Al3P2As (space group P3m1), uniaxially strained by -1.5% along [0001] | DFT-PBEsol | mean transverse strain 0.334 %
InGaZnO4 (space group R3m), uniaxially strained by +1.5% along [0001] | DFT-PBEsol | mean transverse strain -0.451 %
wurtzite AlSb, uniaxially strained by -1.5% along [0001] | DFT-r2SCAN | mean transverse strain 0.287 %
Sc3Al2N5 (space group R-3m), -1% uniaxial strain along [0001] | DFT-PBEsol | mean transverse strain 0.169 %
GaAlP2 (space group P3m1), +1.5% uniaxial strain along [0001] | DFT (LDA) | mean transverse strain -0.278 %
WMoS2Se2 (space group P-6m2), +0.5% uniaxial strain along [1-100] | r2SCAN+D3(BJ) | mean transverse strain -0.093 %
NaLiCu2Se2 (space group P4mm), uniaxially strained by -1.5% along [001] | DFT-PBEsol | mean transverse strain 0.372 %
wurtzite ZnS, uniaxially strained by -3% along [1-100] | DFT-PBE | mean transverse strain 0.858 %
Mn2CoPd (space group P4/mmm), uniaxially strained by +1% along [001] | DFT-PBEsol | mean transverse strain -0.370 %
tetragonal BaTiO3 (space group P4mm), uniaxially strained by +1% along [001] | DFT-PBEsol | mean transverse strain -0.214 %
NaYbS2 (space group R-3m), uniaxially strained by -1% along [0001] | DFT-r2SCAN | mean transverse strain 0.178 %
Ba3HfSn2O9 (space group P4/mmm), -0.5% uniaxial strain along [110] | DFT-PBEsol | mean transverse strain 0.123 %
Sn7Si5 (space group P3m1), uniaxially strained by -1.2% along [11-20] | DFT-PBEsol | mean transverse strain 0.366 %
CoGa3 (space group P42/mnm), -0.5% uniaxial strain along [001] | DFT-PBEsol | mean transverse strain 0.132 %
InAl2N3 (space group P3m1), uniaxially strained by -3% along [1-100] | DFT-PBEsol | mean transverse strain 0.825 %
ScSbSe2Te (space group R3m), uniaxially strained by +1.5% along [1-100] | PBE+D3(BJ) | mean transverse strain -0.413 %
Cd2PI (space group P3m1), uniaxially strained by +1% along [11-20] | DFT-PBEsol | mean transverse strain -0.335 %
InAlN2 (space group P3m1), uniaxially strained by -0.75% along [0001] | DFT-PBEsol | mean transverse strain 0.199 %
NiAs-type SnCu (space group P63/mmc), uniaxially strained by -4.5% along [0001] | DFT-PBEsol | mean transverse strain 1.087 %
V2AlC MAX phase, uniaxially strained by +3% along [0001] | DFT-r2SCAN | mean transverse strain -0.653 %
TiCoNiSi6 (space group P3m1), -1% uniaxial strain along [1-100] | DFT-PBEsol | mean transverse strain 0.341 %
Tl2CdSnTe4 (space group I-42m), uniaxially strained by +1.5% along [110] | DFT-PBE | mean transverse strain -0.335 %
beta-Si3N4, uniaxially strained by +2% along [0001] | DFT-PBEsol | mean transverse strain -0.379 %
α-quartz GeO2 (space group P3121), +0.75% uniaxial strain along [11-20] | DFT-PBE | mean transverse strain -0.155 %